First-principles data

According to r2SCAN, Mn3B4 (Immm, no. 71) has a frequency of the highest phonon mode of 903 cm⁻¹, an average phonon frequency of 457 cm⁻¹, a θD (from mean phonon frequency) of 878 K, a largest gap in the phonon spectrum of 87 cm⁻¹, a zero-point energy correction of 85.1 meV atom⁻¹ and a cv at 298 K of 0.565 J/g·K. At the r2SCAN+U level, CsFe3(SeO3)2F6 (P-3m1, no. 164) (at 300 K) shows a median group velocity of heat-carrying phonons along the direction of lowest thermal conductivity of 1.4 km s⁻¹ and a median lifetime of heat-carrying phonons along the direction of lowest thermal conductivity of 15 ps. At the r2SCAN+U level, SrFeRuO6 (P312, no. 149) (at 300 K) shows a 50% thermal conductivity accumulation frequency of 74 cm⁻¹ and a 90% thermal conductivity accumulation frequency of 208 cm⁻¹. At the HSE06+SOC level, hole carriers in Cs2LiAl3F12 (R-3m, no. 166) (remark: The holes are so heavy that they may hop rather than move in bands, which the calculation assumes) shows a S at carrier concentration 1e+18 cm⁻³ and T = 300 K of 840 μV/K, a S at carrier concentration 1e+19 cm⁻³ and T = 300 K of 642 μV/K, a S at carrier concentration 1e+20 cm⁻³ and T = 300 K of 443 μV/K and a S at carrier concentration 1e+21 cm⁻³ and T = 300 K of 245 μV/K. According to r2SCAN+rVV10, BaSeS (Cmcm, no. 63) (remark: without LO-TO splitting) has a highest phonon wavenumber at q = 0 (without LO–TO splitting) of 383 cm⁻¹. At the HSE06 level, the 1s core orbital of oxygen in lead zirconium oxide (Amm2, no. 38) shows a binding energy relative to the valence band maximum of 526.66 eV. At the r2SCAN+SOC level, electrons as charge carriers in BaMg2Bi2 (P-3m1, no. 164) (remark: The undoped crystal's own electrons and holes change the coefficient by 10 μV/K or more up to 10¹⁸ per cm³ at 600 K and up to 10¹⁹ at 900 K, and the second set's often at heavier doping and lower temperature too. Those values hang on the gap, and on giving electrons and holes the same relaxation time. r2SCAN usually makes a gap too narrow. HSE06 gives these bands a gap of 0.50 eV) shows a S at carrier concentration 1e+18 cm⁻³ and T = 600 K of -496 μV/K, a S at carrier concentration 1e+19 cm⁻³ and T = 600 K of -421 μV/K, a S at carrier concentration 1e+20 cm⁻³ and T = 600 K of -231 μV/K and a S at carrier concentration 1e+21 cm⁻³ and T = 600 K of -78 μV/K. According to r2SCAN, Ca2Mg(PO4)2·2H2O (P-1) has an rms displacement of H along the a axis at 298 K of 0.151 angstrom, a root-mean-square displacement of hydrogen atoms along b at 298 K of 0.149 angstrom, an rms thermal displacement of H atoms parallel to c at 298 K of 0.135 angstrom, an rms displacement of P along the a axis at 298 K of 0.067 angstrom, a root-mean-square displacement of phosphorus atoms along b at 298 K of 0.067 angstrom and an rms thermal displacement of P atoms parallel to c at 298 K of 0.069 angstrom. At the r2SCAN+SOC level, vacancy-ordered double perovskite Rb2SnBr6 (Fm-3m) shows an intrinsic S at T = 900 K (DOS scattering model) of -828 μV/K. According to r2SCAN, SrGa4O7 (C2/c, no. 15) has a strongest IR peak position of 647 cm⁻¹, an IR intensity of the most intense mode of 1045 km/mol, a total infrared intensity of 6573 km/mol and a maximum polar LO phonon wavenumber of 854 cm⁻¹. At the r2SCAN+SOC level, electrons as charge carriers in Ba2S3 (I41md, no. 109) shows a S at carrier concentration 1e+18 cm⁻³ and T = 900 K of -768 μV/K, a S at carrier concentration 1e+19 cm⁻³ and T = 900 K of -569 μV/K, a S at carrier concentration 1e+20 cm⁻³ and T = 900 K of -370 μV/K and a S at carrier concentration 1e+21 cm⁻³ and T = 900 K of -166 μV/K. According to r2SCAN, CoPd2 (Immm) has an rms displacement of Co along the a axis at 298 K of 0.087 angstrom, a root-mean-square displacement of cobalt atoms along b at 298 K of 0.073 angstrom, an rms thermal displacement of Co atoms parallel to c at 298 K of 0.084 angstrom, an rms displacement of Pd along the a axis at 298 K of 0.072 angstrom, a root-mean-square displacement of palladium atoms along b at 298 K of 0.079 angstrom and an rms thermal displacement of Pd atoms parallel to c at 298 K of 0.075 angstrom.